First-principles data

TaVRuAl (F-43m), (110) surface, 8.7 Å film | v2-sregTM | magnetic moment per atom 0.54 μ_B/atom
orthorhombic FeLuO3 | HSE12s | magnetic moment per atom 1.00 μ_B/atom; vs measured: saturation moment per atom = 0.0108 μB (orthoferrite, in a saturating field, weak ferromagnetic moment of canted antiferromagnet)
Co8Ir4AlTaTi2 (Fmm2, no. 42) | GAM | magnetic moment per atom 0.61 μ_B/atom
CuCo4 (I4/m, no. 87), (101) surface plane, 8.9 Å thick | DFT-r2SCAN | magnetic moment per atom 1.52 μ_B/atom
SnVS4 (Pmn2_1, no. 31) | BEEF-vdW | magnetic moment per atom 0.15 μ_B/atom
Pd8Cr (I4/mmm, no. 139), (100) surface plane, 8.2 Å thick | DFT-r2SCAN (remark: not the ground state) | magnetic moment per atom 0.25 μ_B/atom
CuPdHf, (110) thin film, approximately 7 Å thick, with Co on the outermost Cu sites | DFT-r2SCAN | magnetic moment per atom 0.24 μ_B/atom
Ni6Fe6CoMn3 (I4mm, no. 107) | DFT-r2SCAN | magnetic moment per atom 2.09 μ_B/atom